crystal	case	functional	remark	result
H-terminated Si<sub>0.5</sub>Ge<sub>0.5</sub>(100)-(2×1) with one H per dimer atom	etch step (*Ge)(*GeH)(*Si)SiF + HF(g) → (*Ge)(*GeH)SiF2 + *SiH (HF breaking the Si-Si back bond), reactant geometry at Si: r(Si–F) = 1.61, r(Si–Si) = 2.36, r(Si–Ge) = 2.40 and 2.46 Å, scissile bond 2.36 Å, A<sub>cell</sub> = 1.22 nm²	r2SCAN+rVV10	one random arrangement of the alloy	length of the new Si-F bond in the product 1.60 Å; length of the new Si-H bond in the product 1.49 Å
a-SiO<sub>2</sub> with 4.1 OH/nm²	etch step (*O)2SiF(OH) + HF(g) → (*O)SiF2(OH) + *OH (HF breaking the Si-O back bond), initial first coordination shell of one Si: F at 1.59 Å and O at 1.59, 1.61, 1.63 Å, in-plane cell area 1.45 nm²	r2SCAN+rVV10	one patch of a glass that a learned potential made; one site of one small amorphous model; the reference surface relaxed to a lower form; the surface is metastable, as it has a lower form	length of the new Si-F bond in the product 1.58 Å; length of the new O-H bond in the product 0.96 Å
Si(100)-(2×1) slab fully F-capped at the dimers, one F per dimer atom	etch step (*Ge)(*Si)SiF2 + HF(g) → (*Si)SiF3 + *GeH (HF breaking the Si-Ge back bond; once the site has reacted with 1 F2; Ge in place of one of the site's Si neighbours), lateral cell area of 1.18 nm²	r2SCAN+rVV10	-	length of the new Si-F bond in the product 1.59 Å; length of the new Ge-H bond in the product 1.53 Å
β-Si3N4(0001) with 6.0 NH2 and 6.0 NH per nm²	etch step (*N)2(*NH)SiF + CHF3(g) → (*N)2SiF2 + *NH(CHF2) (CHF3 breaking the Si-N back bond (to *NH)), 1.50 nm² cell	r2SCAN+rVV10	-	length of the new Si-F bond in the product 1.72 Å; length of the new N-C bond in the product 1.28 Å